Computed values

formula; space group; method; remark; formation energy [eV per atom]
W2TiC2Si; #8; SevenNet-l3i5 (machine-learned potential); doubtful: it relaxed to a cell whose proportions differ from the given one's by over 8%; -0.13